Relaxed structures from a DFT study of CHOH adsorbed on Ru(0001) precovered with 1.3 dmbd per nm²

They can include metastable forms and reference structures, such as a clean host or a free molecule. Learned potentials proposed many of the starting structures, and made any amorphous part.

A slab (C13H22ORu100), relaxed in rev-vdW-DF2 with the first 50 atoms held:
136
Lattice="13.5531 0 0 -6.7765 11.7373 0 0 0 25" pbc="T T F"
Ru 0 1.565 6
Ru 2.711 1.565 6
Ru 5.421 1.565 6
Ru 8.132 1.565 6
Ru 10.842 1.565 6
Ru -1.355 3.912 6
Ru 1.355 3.912 6
Ru 4.066 3.912 6
Ru 6.777 3.912 6
Ru 9.487 3.912 6
Ru -2.711 6.26 6
Ru 0 6.26 6
Ru 2.711 6.26 6
Ru 5.421 6.26 6
Ru 8.132 6.26 6
Ru -4.066 8.607 6
Ru -1.355 8.607 6
Ru 1.355 8.607 6
Ru 4.066 8.607 6
Ru 6.776 8.607 6
Ru -5.421 10.955 6
Ru -2.711 10.955 6
Ru 0 10.955 6
Ru 2.711 10.955 6
Ru 5.421 10.955 6
Ru 1.355 0.782 8.138
Ru 4.066 0.782 8.138
Ru 6.777 0.782 8.138
Ru 9.487 0.782 8.138
Ru 12.198 0.782 8.138
Ru 0 3.13 8.138
Ru 2.711 3.13 8.138
Ru 5.421 3.13 8.138
Ru 8.132 3.13 8.138
Ru 10.843 3.13 8.138
Ru -1.355 5.477 8.138
Ru 1.355 5.477 8.138
Ru 4.066 5.477 8.138
Ru 6.777 5.477 8.138
Ru 9.487 5.477 8.138
Ru -2.711 7.825 8.138
Ru 0 7.825 8.138
Ru 2.711 7.825 8.138
Ru 5.421 7.825 8.138
Ru 8.132 7.825 8.138
Ru -4.066 10.172 8.138
Ru -1.355 10.172 8.138
Ru 1.355 10.172 8.138
Ru 4.066 10.172 8.138
Ru 6.777 10.172 8.138
Ru 8.132 6.268 10.25
Ru 2.71 10.953 10.236
Ru 0.002 1.57 10.275
Ru 2.707 1.569 10.265
Ru 5.416 1.568 10.25
Ru 8.139 1.556 10.275
Ru 10.842 1.566 10.268
Ru -1.354 3.913 10.27
Ru 1.357 3.914 10.268
Ru 4.065 3.914 10.279
Ru 6.77 3.918 10.271
Ru 9.498 3.914 10.295
Ru -2.712 6.26 10.272
Ru -0.003 6.256 10.278
Ru 2.723 6.263 10.27
Ru 5.424 6.266 10.267
Ru -4.072 8.606 10.267
Ru -1.355 8.607 10.267
Ru 1.353 8.596 10.271
Ru 4.069 8.61 10.282
Ru 6.788 8.598 10.274
Ru 5.422 10.945 10.282
Ru -5.428 10.962 10.263
Ru -2.7 10.971 10.271
Ru 0.003 10.959 10.29
Ru 1.355 0.797 12.339
Ru 4.049 0.818 12.327
Ru 12.23 0.754 12.328
Ru 2.701 3.125 12.341
Ru 5.406 3.153 12.333
Ru 1.399 5.501 12.335
Ru 4.072 5.476 12.339
Ru 6.748 5.502 12.32
Ru 9.45 5.508 12.331
Ru 0.034 7.791 12.331
Ru 2.711 7.784 12.332
Ru 5.403 7.828 12.331
Ru 1.348 10.138 12.347
Ru -4.044 10.231 12.329
Ru -1.35 10.188 12.343
Ru 6.757 10.192 12.323
Ru 9.514 0.763 12.443
Ru 0.068 3.103 12.41
Ru 10.854 3.106 12.434
Ru 8.114 3.163 12.373
Ru -1.328 5.538 12.407
Ru -2.709 7.846 12.419
Ru 4.101 10.175 12.354
Ru 6.781 0.803 12.457
Ru 8.116 7.818 12.459
H 9.523 3.862 13.394
C -1.296 3.892 13.637
C -2.883 9.348 14.093
C 2.528 11.017 14.094
C 6.945 2.169 14.194
H 1.683 10.226 14.219
H 7.752 2.963 14.309
H -3.747 10.086 14.263
C 8.889 0.615 14.513
C 7.396 0.829 14.531
H -1.972 9.824 14.518
C -3.123 7.988 14.575
C 7.892 8.329 14.584
H 3.437 10.594 14.573
H 6.021 2.541 14.672
C 9.047 7.488 14.664
H 7.981 9.406 14.756
O -1.313 3.973 14.999
H 9.573 5.38 15.017
H 6.969 7.907 14.995
H 7.837 5.769 15.185
H -1.082 7.788 15.247
H -0.386 4.026 15.313
C 8.856 6.148 15.346
H 5.521 0.239 15.445
H 10.787 1.138 15.424
H 9.582 2.432 15.497
H -2.035 6.308 15.457
C -2.081 7.404 15.503
H -0.005 10.704 15.48
C 6.599 0.051 15.558
C 9.714 1.342 15.554
H 9.004 6.281 16.435
H -2.306 7.692 16.548
H 6.895 0.363 16.578
H 9.415 1.016 16.569

A slab (C13H22ORu100), relaxed in rev-vdW-DF2 with the first 50 atoms held:
136
Lattice="13.5531 0 0 -6.7765 11.7373 0 0 0 25" pbc="T T F"
Ru 0 1.565 6
Ru 2.711 1.565 6
Ru 5.421 1.565 6
Ru 8.132 1.565 6
Ru 10.842 1.565 6
Ru -1.355 3.912 6
Ru 1.355 3.912 6
Ru 4.066 3.912 6
Ru 6.777 3.912 6
Ru 9.487 3.912 6
Ru -2.711 6.26 6
Ru 0 6.26 6
Ru 2.711 6.26 6
Ru 5.421 6.26 6
Ru 8.132 6.26 6
Ru -4.066 8.607 6
Ru -1.355 8.607 6
Ru 1.355 8.607 6
Ru 4.066 8.607 6
Ru 6.776 8.607 6
Ru -5.421 10.955 6
Ru -2.711 10.955 6
Ru 0 10.955 6
Ru 2.711 10.955 6
Ru 5.421 10.955 6
Ru 1.355 0.782 8.138
Ru 4.066 0.782 8.138
Ru 6.777 0.782 8.138
Ru 9.487 0.782 8.138
Ru 12.198 0.782 8.138
Ru 0 3.13 8.138
Ru 2.711 3.13 8.138
Ru 5.421 3.13 8.138
Ru 8.132 3.13 8.138
Ru 10.843 3.13 8.138
Ru -1.355 5.477 8.138
Ru 1.355 5.477 8.138
Ru 4.066 5.477 8.138
Ru 6.777 5.477 8.138
Ru 9.487 5.477 8.138
Ru -2.711 7.825 8.138
Ru 0 7.825 8.138
Ru 2.711 7.825 8.138
Ru 5.421 7.825 8.138
Ru 8.132 7.825 8.138
Ru -4.066 10.172 8.138
Ru -1.355 10.172 8.138
Ru 1.355 10.172 8.138
Ru 4.066 10.172 8.138
Ru 6.777 10.172 8.138
Ru 2.704 1.57 10.248
Ru 6.774 8.605 10.23
Ru 0.004 10.954 10.233
Ru -0.006 1.574 10.286
Ru 5.414 1.563 10.289
Ru 8.141 1.575 10.269
Ru 10.848 1.565 10.281
Ru -1.351 3.911 10.253
Ru 1.345 3.915 10.275
Ru 4.066 3.897 10.272
Ru 6.768 3.905 10.251
Ru 9.48 3.915 10.281
Ru 0.001 6.243 10.29
Ru -2.713 6.251 10.287
Ru 2.703 6.267 10.268
Ru 5.423 6.276 10.277
Ru 8.121 6.259 10.28
Ru -4.051 8.603 10.27
Ru -1.358 8.606 10.269
Ru 1.358 8.613 10.283
Ru 4.072 8.603 10.272
Ru 2.71 10.947 10.277
Ru 5.42 10.946 10.271
Ru -5.428 10.954 10.275
Ru -2.698 10.951 10.282
Ru 12.21 0.726 12.332
Ru 1.328 0.8 12.334
Ru 6.795 0.802 12.335
Ru 9.528 0.785 12.348
Ru 2.675 3.129 12.332
Ru 5.414 3.118 12.339
Ru 8.143 3.127 12.347
Ru 4.034 5.438 12.344
Ru 1.391 5.492 12.342
Ru 9.465 5.504 12.336
Ru -2.703 7.788 12.335
Ru 0.01 7.784 12.338
Ru 2.681 7.83 12.332
Ru 8.176 7.816 12.342
Ru -4.079 10.177 12.334
Ru 4.042 10.191 12.331
Ru 6.737 10.188 12.342
Ru 0.053 3.106 12.418
Ru 10.812 3.115 12.434
Ru -1.363 5.545 12.413
Ru 6.747 5.473 12.434
Ru 5.428 7.852 12.443
Ru 1.379 10.147 12.354
Ru -1.325 10.153 12.432
Ru 4.052 0.761 12.456
H 9.494 2.355 13.492
C -1.361 3.909 13.638
C 5.391 4.941 14.14
C 6.8 8.39 14.11
C -0.147 11.056 14.084
H 6.867 0.447 14.216
H 7.894 8.034 14.234
H -4.069 10.441 14.245
C -3.831 11.569 14.154
H 4.298 5.291 14.261
C 4.316 0.146 14.524
C 6.363 5.962 14.508
C 5.834 7.373 14.507
C -1.504 10.719 14.502
H 5.486 3.954 14.628
H 6.714 9.387 14.59
H 0.687 10.488 14.553
H 2.135 0.396 14.65
O -1.337 3.951 14.993
H -0.501 4.379 15.275
H 3.833 2.051 15.441
H 7.769 4.566 15.39
H 8.32 6.25 15.427
H 3.883 7.097 15.438
H -0.962 8.823 15.4
H 4.456 8.776 15.419
H -2.702 9.164 15.445
H 5.567 1.641 15.497
C 7.434 5.605 15.519
C 4.778 7.731 15.533
C -1.705 9.624 15.528
C 4.55 1.225 15.562
H 7.038 5.718 16.547
H 4.425 0.806 16.579
H 5.181 7.598 16.556
H -1.606 10.034 16.551

A slab (C13H22ORu100), relaxed in rev-vdW-DF2 with the first 50 atoms held:
136
Lattice="13.5531 0 0 -6.7765 11.7373 0 0 0 25" pbc="T T F"
Ru 0 1.565 6
Ru 2.711 1.565 6
Ru 5.421 1.565 6
Ru 8.132 1.565 6
Ru 10.842 1.565 6
Ru -1.355 3.912 6
Ru 1.355 3.912 6
Ru 4.066 3.912 6
Ru 6.777 3.912 6
Ru 9.487 3.912 6
Ru -2.711 6.26 6
Ru 0 6.26 6
Ru 2.711 6.26 6
Ru 5.421 6.26 6
Ru 8.132 6.26 6
Ru -4.066 8.607 6
Ru -1.355 8.607 6
Ru 1.355 8.607 6
Ru 4.066 8.607 6
Ru 6.776 8.607 6
Ru -5.421 10.955 6
Ru -2.711 10.955 6
Ru 0 10.955 6
Ru 2.711 10.955 6
Ru 5.421 10.955 6
Ru 1.355 0.782 8.138
Ru 4.066 0.782 8.138
Ru 6.777 0.782 8.138
Ru 9.487 0.782 8.138
Ru 12.198 0.782 8.138
Ru 0 3.13 8.138
Ru 2.711 3.13 8.138
Ru 5.421 3.13 8.138
Ru 8.132 3.13 8.138
Ru 10.843 3.13 8.138
Ru -1.355 5.477 8.138
Ru 1.355 5.477 8.138
Ru 4.066 5.477 8.138
Ru 6.777 5.477 8.138
Ru 9.487 5.477 8.138
Ru -2.711 7.825 8.138
Ru 0 7.825 8.138
Ru 2.711 7.825 8.138
Ru 5.421 7.825 8.138
Ru 8.132 7.825 8.138
Ru -4.066 10.172 8.138
Ru -1.355 10.172 8.138
Ru 1.355 10.172 8.138
Ru 4.066 10.172 8.138
Ru 6.777 10.172 8.138
Ru 0 10.957 10.23
Ru -0.004 1.559 10.276
Ru 2.705 1.563 10.252
Ru 5.431 1.556 10.281
Ru 8.129 1.565 10.274
Ru 10.847 1.562 10.278
Ru -1.351 3.918 10.274
Ru 1.347 3.92 10.287
Ru 4.06 3.921 10.268
Ru 6.787 3.914 10.283
Ru 9.49 3.915 10.28
Ru 0.004 6.247 10.266
Ru -2.716 6.263 10.253
Ru 2.71 6.259 10.251
Ru 5.43 6.261 10.263
Ru 8.124 6.264 10.276
Ru -4.07 8.607 10.276
Ru -1.362 8.594 10.281
Ru 1.359 8.607 10.292
Ru 4.08 8.598 10.279
Ru 6.77 8.605 10.265
Ru -5.413 10.97 10.271
Ru -2.712 10.962 10.289
Ru 2.708 10.954 10.284
Ru 5.414 10.961 10.267
Ru 1.345 0.813 12.334
Ru 9.525 0.799 12.337
Ru 12.197 0.782 12.34
Ru -0.007 3.084 12.331
Ru 8.17 3.137 12.33
Ru 10.836 3.135 12.34
Ru 2.697 3.152 12.336
Ru 5.405 3.166 12.342
Ru 6.787 5.441 12.344
Ru 4.005 5.495 12.319
Ru 9.533 5.452 12.329
Ru -2.7 7.822 12.32
Ru -0.003 7.811 12.342
Ru 2.717 7.847 12.323
Ru -1.374 10.142 12.339
Ru -4.066 10.186 12.348
Ru 4.036 10.187 12.325
Ru 6.797 10.226 12.339
Ru 6.805 0.767 12.433
Ru 1.38 5.441 12.437
Ru -1.369 5.454 12.429
Ru 5.395 7.824 12.423
Ru 8.134 7.84 12.403
Ru 1.393 10.173 12.352
Ru 4.078 0.802 12.457
C -0.008 5.746 13.946
C 8.005 9.329 14.127
C -0.167 11.025 14.085
C 4.329 2.231 14.153
H 5.185 3.003 14.249
H -1.024 10.256 14.223
H 7.113 10.004 14.331
C 6.228 0.636 14.499
C 4.741 0.887 14.524
H 7.069 5.193 14.54
O -0.011 7.145 14.463
C 7.861 7.93 14.543
H -4.65 9.834 14.544
C 6.522 7.342 14.611
C 5.314 8.108 14.597
H 0.745 10.591 14.553
H 3.436 2.649 14.652
H -0.012 5.068 14.817
H 0.895 7.328 14.797
H 5.35 9.174 14.84
H 4.428 7.606 14.995
H 5.388 5.558 15.081
C 6.424 5.918 15.104
H -3.62 7.8 15.139
H 9.082 6.251 15.232
H 8.144 1.117 15.395
C 8.966 7.334 15.387
H 2.856 0.359 15.459
C 7.078 1.354 15.528
H 6.972 2.447 15.451
H -2.694 10.803 15.522
C 3.931 0.154 15.575
H 6.796 5.855 16.144
H 8.766 7.509 16.463
H 4.236 0.485 16.586
H 6.778 1.056 16.551

A slab (C13H22ORu100), relaxed in rev-vdW-DF2 with the first 50 atoms held:
136
Lattice="13.5531 0 0 -6.7765 11.7373 0 0 0 25" pbc="T T F"
Ru 0 1.565 6
Ru 2.711 1.565 6
Ru 5.421 1.565 6
Ru 8.132 1.565 6
Ru 10.842 1.565 6
Ru -1.355 3.912 6
Ru 1.355 3.912 6
Ru 4.066 3.912 6
Ru 6.777 3.912 6
Ru 9.487 3.912 6
Ru -2.711 6.26 6
Ru 0 6.26 6
Ru 2.711 6.26 6
Ru 5.421 6.26 6
Ru 8.132 6.26 6
Ru -4.066 8.607 6
Ru -1.355 8.607 6
Ru 1.355 8.607 6
Ru 4.066 8.607 6
Ru 6.776 8.607 6
Ru -5.421 10.955 6
Ru -2.711 10.955 6
Ru 0 10.955 6
Ru 2.711 10.955 6
Ru 5.421 10.955 6
Ru 1.355 0.782 8.138
Ru 4.066 0.782 8.138
Ru 6.777 0.782 8.138
Ru 9.487 0.782 8.138
Ru 12.198 0.782 8.138
Ru 0 3.13 8.138
Ru 2.711 3.13 8.138
Ru 5.421 3.13 8.138
Ru 8.132 3.13 8.138
Ru 10.843 3.13 8.138
Ru -1.355 5.477 8.138
Ru 1.355 5.477 8.138
Ru 4.066 5.477 8.138
Ru 6.777 5.477 8.138
Ru 9.487 5.477 8.138
Ru -2.711 7.825 8.138
Ru 0 7.825 8.138
Ru 2.711 7.825 8.138
Ru 5.421 7.825 8.138
Ru 8.132 7.825 8.138
Ru -4.066 10.172 8.138
Ru -1.355 10.172 8.138
Ru 1.355 10.172 8.138
Ru 4.066 10.172 8.138
Ru 6.777 10.172 8.138
Ru 2.705 1.568 10.247
Ru 0.001 10.95 10.233
Ru -0.008 1.576 10.276
Ru 5.43 1.558 10.279
Ru 8.127 1.565 10.27
Ru 10.849 1.569 10.284
Ru -1.349 3.915 10.253
Ru 1.345 3.914 10.291
Ru 4.063 3.918 10.271
Ru 6.782 3.915 10.277
Ru 9.491 3.915 10.291
Ru 0.003 6.249 10.281
Ru -2.715 6.258 10.276
Ru 2.716 6.267 10.265
Ru 5.427 6.263 10.258
Ru 8.124 6.272 10.269
Ru -4.069 8.614 10.27
Ru -1.359 8.594 10.268
Ru 1.361 8.612 10.28
Ru 4.078 8.599 10.28
Ru 6.769 8.604 10.266
Ru 2.71 10.949 10.283
Ru -5.409 10.968 10.271
Ru -2.712 10.96 10.291
Ru 5.419 10.957 10.267
Ru 12.214 0.737 12.336
Ru 1.337 0.821 12.332
Ru 2.687 3.152 12.341
Ru 5.408 3.169 12.341
Ru 8.151 3.157 12.349
Ru 6.787 5.445 12.328
Ru 1.403 5.504 12.34
Ru 4.034 5.494 12.318
Ru 9.463 5.5 12.33
Ru -2.669 7.802 12.329
Ru 0.002 7.777 12.334
Ru 2.686 7.831 12.331
Ru -1.363 10.135 12.345
Ru -4.068 10.19 12.348
Ru 4.045 10.194 12.325
Ru 6.804 10.233 12.337
Ru 6.795 0.761 12.428
Ru 9.529 0.78 12.352
Ru 0.048 3.1 12.417
Ru 10.807 3.115 12.436
Ru -1.36 5.541 12.411
Ru 5.395 7.825 12.431
Ru 8.134 7.844 12.408
Ru 1.386 10.168 12.352
Ru 4.077 0.805 12.451
H 9.5 2.354 13.49
C -1.366 3.919 13.638
C 4.322 2.24 14.148
C 8.001 9.318 14.125
C -0.175 11.034 14.088
H 5.177 3.01 14.25
H -1.032 10.259 14.223
H 7.125 10.017 14.327
C 6.215 0.641 14.501
C 4.729 0.893 14.519
C 7.814 7.926 14.548
H -4.643 9.803 14.541
H 3.426 2.657 14.643
C 6.453 7.384 14.628
C 5.272 8.187 14.597
H 0.735 10.601 14.558
H 6.964 5.233 14.686
H 5.336 9.258 14.81
O -1.333 3.945 14.995
H 4.366 7.723 14.998
H 5.27 5.637 15.119
C 6.31 5.984 15.184
H -3.675 7.743 15.163
H -0.54 4.449 15.274
H 8.984 6.218 15.257
H 2.838 0.366 15.444
H 8.125 1.107 15.417
H 6.974 2.456 15.437
C 8.896 7.305 15.405
C 7.061 1.362 15.529
H -2.711 10.812 15.52
C 3.913 0.163 15.567
H 6.61 5.985 16.249
H 8.689 7.488 16.477
H 4.212 0.498 16.579
H 6.741 1.082 16.551
